- AcGaN2 (space group P2_12_12_1), (110) face: r2SCAN surface energy 1.01 J/m²
- CsBa2NiO4 (space group P4/mbm): r2SCAN+U (remark: the magnetic order is undecided) largest local moment 0.93 Bohr magnetons, magnetic polarization J 0.00 T, energy of the lowest non-ferromagnetic order relative to the ferromagnetic state 0.0 meV per magnetic atom
- CdTiSnSe4Br2 (space group P3m1): r2SCAN+rVV10 net magnetization 0.00 μB per atom
- HfTaAs2 (space group P-6m2), (11-23) surface: r2SCAN+rVV10 surface energy 1.99 J/m²
- Li2CuTaTe2S2 (space group Cmm2): HSE06 (remark: without LO-TO splitting) highest-frequency Γ mode without LO–TO splitting 438 cm-1
- LiNi2P2 (space group I4/mmm), (101) face, treated as non-magnetic: r2SCAN work function φ 3.71 eV
- CsCu3O2 (space group P-3m1), temperature: 300: Boltzmann equation in r2SCAN+U directionally averaged κ_L at room temperature (BTE, r2SCAN+U) 1.23 W/mK, smallest principal value of the lattice thermal conductivity tensor at room temperature from the Boltzmann transport equation with r²SCAN+U 0.49 W/mK, κ_L,max/κ_L,min at room temperature from the r²SCAN+U phonon BTE 3.27, r2SCAN+U BTE mode-averaged phonon linewidth normalized by frequency at room temperature 4.04 %, relative contribution of phonon coherences to the lattice thermal conductivity at room temperature (BTE, r2SCAN+U) 12.79 %
- spinel ZnCo2S4, temperature: 300: HSE06 c-axis κ_l at room temperature obtained by solving the BTE at the HSE06 level 30.64 W/mK
- In2AsTe (space group R-3m): r2SCAN compression modulus 60 GPa
- V2WO8 (space group P2_12_12_1): r2SCAN+U ρ_calc 4.32 g/cm^3, signed distance to the hull of all other phases (positive above) 27 meV per atom
- Sr2C12HF (space group P-6m2): r2SCAN r2SCAN square-wire resistivity ρ (w = 8 nm, T = 300 K, any SOC correction included) 12.8 μΩ·cm, r2SCAN Drude scattering time τ of electrons at room temperature, including any SOC correction 26.0 fs, electrical resistivity due to phonon scattering at 77 K in the Ziman approximation, using r2SCAN with any correction for spin-orbit interaction 1.09 μΩ·cm, plasma frequency (r2SCAN, with any SOC correction) 4.71 eV, temperature coefficient of the phonon-limited resistivity at room temperature (r2SCAN, with any spin-orbit correction) 0.575 % per K, ratio of the largest to the smallest principal resistivity 53.77
- HgIn2Te4 (space group P-42c), temperature: 600, bands: hse06, carriers: holes, doping: 19: r2SCAN's bands fitted to HSE06's (with spin-orbit coupling) electronic band gap used (HSE06 hybrid functional, spin-orbit effects included) 1.17 eV
- HfW2O8 (space group P213): r2SCAN ε(0) 10.3
- GeClF2 (space group I4/mcm): r2SCAN+rVV10 net magnetization 0.00 μB per atom
- LiY2O3 (space group Immm): r2SCAN ρ_calc 5.43 g/cm^3, signed distance to the hull of all other phases (positive above) 103 meV per atom, atomization energy per atom 6.18 eV/atom, total DOS at the Fermi energy 0.18 per eV per atom
- ZnInGaGeAs4 (space group I-4), (211) face: r2SCAN surface energy 0.72 J/m²
- NaZnSnSb (space group P2_12_12_1): HSE06 calculated smallest valence-to-conduction band separation at the same k-point 0.84 eV
- AuPO4 (space group C2/c): r2SCAN formation energy per atom -1.44 eV/atom
- Bi2SnS4 (space group R-3m), wavelength: 940, thickness: 800, diameter: 10, bias: 2.8, gap: HSE06, bands: hse06: HSE06, with r2SCAN's spin-orbit correction calculated photodiode band gap 0.68 eV
- CaSb2Te4 (space group R-3m), temperature: 600, bands: hse06, carriers: holes, doping: 19: strained cells' levels (r2SCAN, without spin-orbit coupling) deformation potential constant for holes 4.8 eV
- Ag2Te5 (space group R-3m), start: r²SCAN: G0W0@r2SCAN excited-electron lifetime at 2 eV from one-shot GW 3.0 fs, electron inelastic mean free path λ at 2 eV in the G0W0 approximation 1.2 nm, G0W0 hole lifetime at 2 eV 5.3 fs, hole IMFP at 2 eV (G0W0) 4.1 nm, electron inelastic mean free path λ at 5 eV in the G0W0 approximation 1.6 nm
- PbPt2O6 (space group P-31m), temperature: 300, grain: 50: Boltzmann equation in PET-MAD, on a structure that the potential relaxed and DFT didn't coherence fraction κ_C/κ_L at room temperature (MLIP, BTE) 2.13 %, proportion of heat-carrying phonon scattering due to 4-phonon interactions at room temperature (Peierls-Boltzmann equation, machine-learning force field) 4.4 %, mean free path above which phonons carry half of the heat at room temperature (Boltzmann transport, machine-learned potential) 43.2 nm, lattice thermal conductivity along the a axis at room temperature from the Boltzmann transport equation with a machine learning interatomic potential 10.95 W/mK, BTE-calculated LTC along the b axis at room temperature using a machine-learning force field (MLFF) 10.95 W/mK, lattice contribution to the c-axis thermal conductivity at room temperature from Boltzmann transport theory with a machine learning potential (MLP) 6.80 W/mK
- GeO2 (space group Pbca), temperature: 500: r2SCAN c-axis lattice thermal conductivity at 500 K from the Boltzmann transport equation with r2SCAN 12.18 W/mK
- B22P3SeS3 (space group P-3m1): r2SCAN shear modulus 48 GPa, elastic modulus (E) 117 GPa